Crystal & Space group & Case & Method & Remark & Ideal shear strength τ_max (first peak of true stress vs. strain) [GPa] \\
\hline
Ni2Si & Pnma & Co2Si-type structure, axes b < a < c, in shear on (010) along [001], other stresses relaxed & DFT-PBEsol & the same calculation in r2SCAN missed its lab check & 6.20 \\
orthorhombic Si2N2O (disilicon dinitride oxide) & Cmc21 & Si2N2O-type (a > b > c), shear in the [001] direction on the (100) plane, remaining stresses relaxed to zero & RPBE & the same calculation in r2SCAN missed its lab check & 17.7 \\